Computed values

Q: What does r2SCAN give for Ba2SnTiO6 (No. 99) (+1.5% shear strain between [001] and [100]) (remark: doubtful)?
A: The hole conductivity effective mass (directional harmonic mean) is 1.159 m₀.

Q: What does PBE give for ordered YTa0.5Nb0.5O4 (No. 3)?
A: The a is 5.143 Å, the b-axis length is 5.508 Å, the lattice constant c is 5.336 Å, the ρ is 6.407 g/cm^3, the average nearest-neighbor distance is 1.985 Å and the conventional unit cell angle β is 96.29 °.

Task: estimate the HSE06@PBE result for a sheet of Hf4Se3S5 (-2.4% biaxial strain in its plane).
Answer: calculated direct band gap 1.121 eV

Q: What does PBEsol give for wurtzite CdSe?
A: The Hill-averaged shear modulus GH is 14.85 GPa, the E_Hill is 40.68 GPa, the C11 is 72.93 GPa, the C12 is 44.54 GPa and the C13 is 37.88 GPa.
Experiment gives it a shear modulus of 15.3 GPa, a Young's modulus of 50 GPa, a C11 of 74.1 GPa (hexagonal, single crystal, constant electric field), a C12 of 45.16 GPa (hexagonal, single crystal, 298 K) and a C13 of 39.3 GPa (single crystal, 298 K).